Calculated properties

Calculations on Fr2GeP2 (space group No. 72) with r²SCAN+rVV10 yield a nearest-neighbour Ge–P distance of 2.36 Å and a nearest-neighbour Fr–P distance of 3.58 Å. Calculations on Nb2FeSi2 (space group No. 12) with r2SCAN yield a volume per atom of 14.3 A^3/atom.